First-principles data

defect chalcopyrite ZnGa2S4, +2% biaxial strain in the (001) plane
functional: PBE
average volume per atom: 22.4 A^3/atom

tetragonal LaLuAl2O6 (I-42m)
functional: LDA
orientationally averaged effective hole mass (harmonic average): 1.008 mₑ

Cd3MnO4 (Pm-3m), -4.5% uniaxial strain along [001], other dimensions held
functional: PET-OMat-S (machine-learned potential)
strain-induced change in total energy: 18.99 meV per atom
tension-positive uniaxial stress: -11.20 GPa

Ba2OI2 (Ibam)
functional: r²SCAN
remark: without LO-TO splitting
highest optical phonon frequency at Γ: 384 cm^-1

tetragonal CeCu2Ge2 (I4/mmm), +2.25% biaxial strain in the (001) plane
functional: LDA
magnetic moment per atom: 0.12 Bohr magnetons per atom

trigonal Rb2PtC2 (P-3m1), on the lattice of K2PtC2
functional: PBEsol
⟨d_NN⟩: 2.096 Å
mean distance d_avg of the 3 nearest atoms from the Rb site: 2.992 Å

K3Ta2NbO9 (P4/mmm), +6.75% shear strain between [100] and [001]
functional: PBEsol
strain-induced change in total energy: 17.71 meV per atom
shearing stress (τ): 6.668 GPa

tetragonal K2LiBiCl6 (P4/mmm)
functional: GW (G₀W₀@PBE)
theoretical band-gap energy: 2.70 eV

rhombohedral Eu2SrP2O8 (R-3m)
functional: HSE06
max. atomic spin moment m_s: 6.729 Bohr magnetons

tetragonal Ba2NbTiO6 (P4/mmm)
functional: MACE-MPA-0 (machine-learned potential)
average volume per atom: 13.8 A^3/atom

Ba2PbSnO6 (Fm-3m), at 6 GPa
functional: rVV10
average volume per atom: 14.9 A^3/atom

rhombohedral InGaO3 (R32), -1.5% biaxial strain in the (0001) plane
functional: PBE
remark: doubtful
orientationally averaged effective hole mass (harmonic average): 2.391 mₑ

SmYO2F2 (R3m)
functional: r²SCAN
remark: doubtful: it includes the strain energy of another functional's geometry
enthalpy of formation: -4.01 eV/atom

rhombohedral PdAu2In3 (R3m)
functional: PET-MAD-S 1.6 (machine-learned potential)
bulk modulus B: 81 GPa

rock-salt BaS (Fm-3m), +1.5% biaxial strain in the (001) plane, other dimensions held
functional: PBEsol
ε_s: 15.5
lab value: unstrained BaS (Fm-3m): static permittivity 11.3

monoclinic ordered Ga0.875Al0.125P0.375As0.625 (Pm), +2% biaxial strain in the (001) plane
functional: GFN1-xTB (tight binding)
strain-induced change in total energy: 6.987 meV per atom
average in-plane stress (tensile positive): 2.394 GPa